## pristine NiSi(010) in the Pnma setting with b as the smallest lattice parameter, Ta atom (in F4Ta; bonded to 4 F, and to Si of the surface) of reacted TaF5 (split into F4Ta (on Si) and F (on Si)), coverage 0.89 per nm²
PBEsol ΔSCF on r2SCAN+rVV10 geometries results
remark: its lab check passed, but had no case like this; the thin slab distorts; the surface is metastable, as it has a lower form; its calibration, in a metal, may not carry over; other products may be lower; less sure for a transition metal in a compound
core-level Ta 4f7/2 binding energy (from the Fermi level, calibrated to one measured line): 25.08 eV

## bare cubic TaN(100), distorted, surface Ta atom (bonded to 5 N, and to Cl of the adsorbate; 0.6 Å below the adsorbate-free surface's top heavy atom) beside the adsorbed product of the step MoO2Cl2 → MoO2Cl* + Cl*, coverage 0.65 per nm²
r2SCAN ΔSCF on r2SCAN+rVV10 geometries results
remark: its lab check passed, but had no case like this; the thin slab distorts; the surface is metastable, as it has a lower form; the program warned about the relaxation's electronic state; the slab is probably too thin, so it may be 0.4 eV off; its calibration, in a metal, may not carry over; the product may have lower forms
core-level Ta 4f7/2 binding energy (from the Fermi level, calibrated to one measured line): 24.18 eV

## hydroxylated α-cristobalite SiO2(101) (single silanols, 4.9 OH/nm²), Ta atom (bonded to 5 Br, and to O of the surface) of intact adsorbed TaBr5, coverage 0.61 per nm²
PBEsol ΔSCF on r2SCAN+rVV10 geometries results
remark: its lab check passed, but had no case like this; its calibration, in a metal, may not carry over; less sure for a transition metal in a compound
core-level Ta 4f7/2 binding energy (from the vacuum level of the adsorbate-free surface, calibrated to one measured line): 31.72 eV

## bare Ta(110), surface Ta atom (bonded to 10 Ta, and to O of the adsorbate; 0.1 Å above the adsorbate-free surface's top heavy atom; one of 2 alike) beside reacted OH (split into O (on Ta) and H (on Ta)), coverage 0.81 per nm²
r2SCAN ΔSCF on r2SCAN+rVV10 geometries results
remark: other products may be lower
core-level Ta 4f7/2 binding energy (from the Fermi level, calibrated to one measured line): 22.29 eV
core-level Ta 4f7/2 binding-energy shift (relative to the substrate's own line): 0.73 eV
initial-state part of the Ta 4f7/2 shift (relative to the substrate's own line): 0.83 eV
final-state (screening) part of the Ta 4f7/2 shift (relative to the substrate's own line): -0.10 eV

## am-HfO2 with a surface OH concentration of 6.7 per nm², Ta atom (in Cl4Ta; bonded to 4 Cl, and to 2 O of the surface) of the adsorbed product of the step O-H* + TaCl5 → O-TaCl4* + HCl, coverage 0.84 per nm²
PBEsol ΔSCF on r2SCAN+rVV10 geometries results
remark: its lab check passed, but had no case like this; one small patch, and a learned potential made the glass; its calibration, in a metal, may not carry over; the product may have lower forms; less sure for a transition metal in a compound
core-level Ta 4f7/2 binding energy (from the vacuum level of the adsorbate-free surface, calibrated to one measured line): 30.56 eV